Relaxed structures from a DFT study of pyridine adsorbed on bare tetragonal SrTiO3(001), SrO-ended

They can include metastable forms and reference structures, such as a clean host or a free molecule. Learned potentials proposed many of the starting structures, and made any amorphous part.

A slab (C5H5NO56Sr24Ti16), relaxed in r2SCAN+rVV10 with the first 40 atoms held:
107
Lattice="11.0046 0 0 0 11.0046 0 0 0 29" pbc="T T F"
O 5.495 0.001 5
O 10.998 0.001 5
O 2.754 2.752 5
O 8.257 2.752 5
O 5.495 5.503 5
O 10.998 5.503 5
O 2.754 8.255 5
O 8.257 8.255 5
Sr 2.751 0.003 5.193
Sr 8.253 0.003 5.193
Sr 5.499 2.754 5.193
Sr 11.001 2.754 5.193
Sr 2.751 5.505 5.193
Sr 8.253 5.505 5.193
Sr 5.499 8.256 5.193
Sr 11.001 8.256 5.193
Ti 5.501 0.002 6.918
Ti 11.003 0.002 6.918
Ti 2.749 2.753 6.918
Ti 8.252 2.753 6.918
Ti 5.501 5.505 6.918
Ti 11.003 5.505 6.918
Ti 2.749 8.256 6.918
Ti 8.252 8.256 6.918
O 4.061 1.313 6.957
O 9.564 1.313 6.957
O 1.31 1.441 6.95
O 6.812 1.441 6.95
O 4.188 4.064 6.958
O 9.69 4.064 6.958
O 1.437 4.192 6.951
O 6.939 4.192 6.951
O 4.061 6.816 6.957
O 9.564 6.816 6.957
O 1.31 6.943 6.95
O 6.812 6.943 6.95
O 4.188 9.567 6.958
O 9.69 9.567 6.958
O 1.437 9.694 6.951
O 6.939 9.694 6.951
O 0.004 0.001 8.918
Sr 2.75 0.002 8.919
O 5.506 0.004 8.916
Sr 8.252 0.002 8.916
O 8.243 2.742 8.912
Sr 0.001 2.755 8.917
O 2.743 2.752 8.921
Sr 5.499 2.752 8.917
O 0.013 5.509 8.912
Sr 2.748 5.503 8.924
O 5.5 5.506 8.917
Sr 8.256 5.504 8.916
O 2.741 8.248 8.924
Sr 0 8.253 8.917
Sr 5.499 8.254 8.918
O 8.243 8.26 8.914
O 9.579 4.168 10.848
Ti 0.001 -0.001 10.914
Ti 5.501 0 10.914
O 1.419 1.329 10.885
O 6.922 1.33 10.884
O 4.17 1.421 10.881
O 9.673 1.42 10.876
Ti 2.751 2.754 10.921
Ti 8.254 2.754 10.906
O 1.329 4.081 10.89
O 6.833 4.08 10.872
O 4.086 4.166 10.882
Ti 0.002 5.502 10.92
Ti 5.506 5.502 10.915
O 1.421 6.835 10.914
O 6.925 6.833 10.876
O 4.173 6.927 10.89
O 9.673 6.93 10.857
Ti 2.751 8.253 10.922
Ti 8.253 8.252 10.907
O 1.326 9.582 10.884
O 6.83 9.583 10.882
O 4.08 9.678 10.869
O 9.58 9.677 10.874
Sr 2.754 0 12.634
Sr 8.255 0 12.63
Sr 5.509 2.75 12.635
Sr 10.992 2.754 12.628
Sr 8.26 5.499 12.633
Sr 10.982 8.249 12.632
Sr 5.507 8.257 12.638
Sr 2.789 5.496 12.674
O 2.747 2.742 12.845
O 8.262 2.759 12.832
O 5.519 5.498 12.828
O 10.929 5.489 12.814
O 2.769 8.295 12.848
O 8.263 8.253 12.834
O 5.5 11.002 12.836
O 10.993 11.002 12.84
H 2.04 7.772 15.086
N 1.942 5.729 15.263
H 1.667 3.704 15.463
C 1.446 6.951 15.487
C 1.233 4.679 15.68
C 0.232 7.166 16.126
C 0.012 4.795 16.331
H 10.874 8.175 16.285
H 10.478 3.91 16.645
C 10.503 6.065 16.552
H 9.548 6.197 17.047

A slab (C5H5NO56Sr24Ti16), relaxed in r2SCAN+rVV10 with the first 40 atoms held:
107
Lattice="11.0046 0 0 0 11.0046 0 0 0 29" pbc="T T F"
O 5.495 0.001 5
O 10.998 0.001 5
O 2.754 2.752 5
O 8.257 2.752 5
O 5.495 5.503 5
O 10.998 5.503 5
O 2.754 8.255 5
O 8.257 8.255 5
Sr 2.751 0.003 5.193
Sr 8.253 0.003 5.193
Sr 5.499 2.754 5.193
Sr 11.001 2.754 5.193
Sr 2.751 5.505 5.193
Sr 8.253 5.505 5.193
Sr 5.499 8.256 5.193
Sr 11.001 8.256 5.193
Ti 5.501 0.002 6.918
Ti 11.003 0.002 6.918
Ti 2.749 2.753 6.918
Ti 8.252 2.753 6.918
Ti 5.501 5.505 6.918
Ti 11.003 5.505 6.918
Ti 2.749 8.256 6.918
Ti 8.252 8.256 6.918
O 4.061 1.313 6.957
O 9.564 1.313 6.957
O 1.31 1.441 6.95
O 6.812 1.441 6.95
O 4.188 4.064 6.958
O 9.69 4.064 6.958
O 1.437 4.192 6.951
O 6.939 4.192 6.951
O 4.061 6.816 6.957
O 9.564 6.816 6.957
O 1.31 6.943 6.95
O 6.812 6.943 6.95
O 4.188 9.567 6.958
O 9.69 9.567 6.958
O 1.437 9.694 6.951
O 6.939 9.694 6.951
O 0.014 0.007 8.913
Sr 2.748 0.001 8.925
O 5.501 0.004 8.917
Sr 8.255 0.002 8.916
O 2.74 2.745 8.924
Sr 0 2.75 8.917
Sr 5.499 2.752 8.918
O 8.243 2.756 8.914
O 0.004 5.504 8.918
Sr 2.749 5.505 8.919
O 5.507 5.508 8.916
Sr 8.251 5.504 8.916
O 8.242 8.244 8.912
Sr 0.001 8.257 8.918
O 2.743 8.254 8.921
Sr 5.499 8.254 8.918
O 9.579 9.67 10.847
Ti 5.505 0 10.916
O 1.421 1.332 10.918
O 6.924 1.331 10.877
O 4.173 1.425 10.89
O 9.673 1.427 10.858
Ti 8.252 2.749 10.907
Ti 2.751 2.751 10.922
O 1.326 4.08 10.885
O 6.83 4.081 10.882
O 4.08 4.176 10.866
O 9.58 4.175 10.874
Ti 0 5.501 10.914
Ti 5.5 5.502 10.913
O 1.418 6.832 10.885
O 6.922 6.833 10.884
O 4.17 6.924 10.881
O 9.673 6.922 10.876
Ti 2.75 8.256 10.921
Ti 8.254 8.256 10.906
O 1.328 9.584 10.889
O 6.833 9.582 10.873
O 4.085 9.669 10.882
Ti 0.002 11.003 10.921
Sr 10.979 2.748 12.632
Sr 5.506 2.756 12.638
Sr 2.754 5.502 12.633
Sr 8.254 5.502 12.629
Sr 5.509 8.252 12.636
Sr 10.992 8.254 12.627
Sr 8.26 11 12.633
Sr 2.786 10.996 12.679
O 2.776 2.798 12.848
O 8.263 2.752 12.834
O 5.499 5.5 12.835
O 10.993 5.499 12.84
O 2.747 8.246 12.844
O 8.262 8.261 12.832
O 5.518 11 12.829
O 10.929 10.987 12.815
H 2.083 2.329 15.049
N 1.911 0.294 15.268
C 1.456 1.538 15.458
H 1.56 9.29 15.509
C 1.157 10.284 15.693
C 0.237 1.808 16.068
H 10.913 2.833 16.2
C 10.933 10.457 16.318
C 10.461 0.743 16.501
H 10.358 9.597 16.639
H 9.5 0.919 16.972

A slab (C5H5NO56Sr24Ti16), relaxed in r2SCAN+rVV10 with the first 40 atoms held:
107
Lattice="11.0046 0 0 0 11.0046 0 0 0 29" pbc="T T F"
O 5.495 0.001 5
O 10.998 0.001 5
O 2.754 2.752 5
O 8.257 2.752 5
O 5.495 5.503 5
O 10.998 5.503 5
O 2.754 8.255 5
O 8.257 8.255 5
Sr 2.751 0.003 5.193
Sr 8.253 0.003 5.193
Sr 5.499 2.754 5.193
Sr 11.001 2.754 5.193
Sr 2.751 5.505 5.193
Sr 8.253 5.505 5.193
Sr 5.499 8.256 5.193
Sr 11.001 8.256 5.193
Ti 5.501 0.002 6.918
Ti 11.003 0.002 6.918
Ti 2.749 2.753 6.918
Ti 8.252 2.753 6.918
Ti 5.501 5.505 6.918
Ti 11.003 5.505 6.918
Ti 2.749 8.256 6.918
Ti 8.252 8.256 6.918
O 4.061 1.313 6.957
O 9.564 1.313 6.957
O 1.31 1.441 6.95
O 6.812 1.441 6.95
O 4.188 4.064 6.958
O 9.69 4.064 6.958
O 1.437 4.192 6.951
O 6.939 4.192 6.951
O 4.061 6.816 6.957
O 9.564 6.816 6.957
O 1.31 6.943 6.95
O 6.812 6.943 6.95
O 4.188 9.567 6.958
O 9.69 9.567 6.958
O 1.437 9.694 6.951
O 6.939 9.694 6.951
O 0.008 0.01 8.913
Sr 2.751 0.001 8.918
O 5.508 0 8.92
Sr 8.249 0.001 8.916
O 2.74 2.745 8.915
Sr 5.5 2.752 8.919
O 8.245 2.751 8.918
Sr 11.004 2.752 8.916
O 0.006 5.501 8.915
Sr 2.751 5.505 8.916
O 5.51 5.513 8.923
Sr 8.25 5.508 8.919
O 8.235 8.246 8.915
O 2.749 8.252 8.918
Sr 5.5 8.256 8.925
Sr 11.001 8.255 8.918
O 9.579 9.685 10.846
O 1.422 1.327 10.885
O 6.926 1.329 10.885
O 4.174 1.424 10.878
O 9.675 1.427 10.877
Ti 2.751 2.752 10.91
Ti 8.25 2.755 10.913
O 1.324 4.078 10.88
O 6.829 4.08 10.882
O 4.072 4.173 10.857
O 9.58 4.175 10.872
Ti 0 5.506 10.907
Ti 5.5 5.505 10.92
O 1.423 6.828 10.88
O 6.923 6.828 10.924
O 4.173 6.926 10.892
O 9.677 6.923 10.863
Ti 2.749 8.254 10.919
Ti 8.249 8.257 10.922
O 1.322 9.581 10.874
O 6.826 9.58 10.894
O 4.072 9.684 10.882
Ti 5.501 11.002 10.921
Ti 11.003 11.003 10.906
Sr 2.743 0.003 12.638
Sr 8.267 0.003 12.624
Sr 5.496 2.75 12.632
Sr 11.002 2.752 12.629
Sr 2.747 5.494 12.634
Sr 8.283 5.501 12.638
Sr 10.997 8.256 12.635
Sr 5.473 8.269 12.693
O 5.5 0.007 12.842
O 2.752 2.756 12.833
O 8.261 2.76 12.84
O 5.456 5.445 12.843
O 10.992 5.5 12.834
O 2.735 8.263 12.832
O 8.324 8.281 12.819
O 10.991 10.999 12.832
H 5.998 5.796 15.005
N 6.404 7.793 15.28
C 6.717 6.497 15.422
H 6.999 9.735 15.579
C 7.286 8.694 15.711
C 7.917 6.067 15.977
H 8.126 5.006 16.062
C 8.504 8.361 16.292
C 8.831 7.019 16.415
H 9.182 9.139 16.619
H 9.779 6.717 16.844

A slab (C5H5NO56Sr24Ti16), relaxed in r2SCAN+rVV10 with the first 40 atoms held:
107
Lattice="11.0046 0 0 0 11.0046 0 0 0 29" pbc="T T F"
O 5.495 0.001 5
O 10.998 0.001 5
O 2.754 2.752 5
O 8.257 2.752 5
O 5.495 5.503 5
O 10.998 5.503 5
O 2.754 8.255 5
O 8.257 8.255 5
Sr 2.751 0.003 5.193
Sr 8.253 0.003 5.193
Sr 5.499 2.754 5.193
Sr 11.001 2.754 5.193
Sr 2.751 5.505 5.193
Sr 8.253 5.505 5.193
Sr 5.499 8.256 5.193
Sr 11.001 8.256 5.193
Ti 5.501 0.002 6.918
Ti 11.003 0.002 6.918
Ti 2.749 2.753 6.918
Ti 8.252 2.753 6.918
Ti 5.501 5.505 6.918
Ti 11.003 5.505 6.918
Ti 2.749 8.256 6.918
Ti 8.252 8.256 6.918
O 4.061 1.313 6.957
O 9.564 1.313 6.957
O 1.31 1.441 6.95
O 6.812 1.441 6.95
O 4.188 4.064 6.958
O 9.69 4.064 6.958
O 1.437 4.192 6.951
O 6.939 4.192 6.951
O 4.061 6.816 6.957
O 9.564 6.816 6.957
O 1.31 6.943 6.95
O 6.812 6.943 6.95
O 4.188 9.567 6.958
O 9.69 9.567 6.958
O 1.437 9.694 6.951
O 6.939 9.694 6.951
Sr 2.748 -0.001 8.917
O 5.508 0.005 8.915
Sr 8.253 0 8.918
O 2.742 2.751 8.918
Sr 5.501 2.754 8.915
O 8.243 2.757 8.915
Sr 11.003 2.755 8.918
O 0.004 5.505 8.92
Sr 2.747 5.506 8.917
O 5.51 5.495 8.912
Sr 8.253 5.504 8.917
Sr -0.001 8.255 8.927
O 2.732 8.262 8.915
Sr 5.498 8.255 8.916
O 8.251 8.256 8.917
O 0.009 10.998 8.924
O 4.175 6.921 10.848
Ti 11 0 10.921
O 1.423 1.327 10.887
O 6.923 1.329 10.881
O 4.173 1.425 10.874
O 9.673 1.429 10.858
Ti 2.747 2.75 10.913
Ti 8.251 2.752 10.911
O 1.327 4.08 10.884
O 6.829 4.081 10.883
O 4.078 4.173 10.875
O 9.58 4.176 10.88
Ti 5.499 5.506 10.906
Ti 11.001 5.507 10.921
O 1.422 6.831 10.889
O 6.922 6.83 10.875
O 9.67 6.922 10.884
Ti 2.745 8.252 10.922
Ti 8.249 8.254 10.918
O 1.323 9.585 10.927
O 6.826 9.583 10.878
O 4.077 9.682 10.862
O 9.577 9.68 10.887
Ti 5.5 11.003 10.907
Sr 2.778 0.001 12.635
Sr 8.246 0.007 12.637
Sr 5.498 2.752 12.629
Sr 10.995 2.753 12.631
Sr 2.76 5.5 12.627
Sr 8.244 5.501 12.636
Sr 5.492 8.249 12.634
Sr 10.972 8.245 12.691
O 5.489 0.003 12.834
O 10.958 0.056 12.844
O 2.76 2.748 12.84
O 8.254 2.749 12.833
O 0.001 5.498 12.842
O 5.489 5.509 12.832
O 2.822 8.231 12.818
O 8.238 8.25 12.831
H 0.547 10.696 15.003
N 0.883 8.687 15.278
C 1.238 9.97 15.427
H 1.406 6.724 15.577
C 1.728 7.754 15.718
C 2.444 10.357 16.001
H 2.688 0.406 16.094
C 2.948 8.044 16.315
C 3.318 9.373 16.448
H 3.596 7.243 16.648
H 4.27 9.641 16.892
